First-principles data

Task: estimate the rSCAN result for 2H-NbS2 (+1.5% axial strain in the [1-100] direction).
Answer: density of states within about 0.2 eV of the Fermi level 0.905 states/eV per atom

Task: estimate the DFT (LDA) result for the Y-Co-Ni compound YCo3Ni2 (space group P6/mmm) (uud spin arrangement).
Answer: density of states within about 0.2 eV of the Fermi level 1.717 states/eV per atom, largest spin moment on one atom 0.015 μB and energy relative to the parallel start 80.81 meV per Co atom

Task: estimate the DFT-PBEsol result for In3Sb2As (space group I4/mmm) (-0.8% axial strain in the [110] direction).
Answer: density of states within about 0.2 eV of the Fermi level 0.543 states/eV per atom, energy relative to the unstrained cell 0.721 meV/atom and uniaxial stress, positive in tension -0.975 GPa

Task: estimate the HSE06+D3(BJ) result for Hf3S4Te2 (space group C2/m).
Answer: density of states within about 0.2 eV of the Fermi level 0.075 states/eV per atom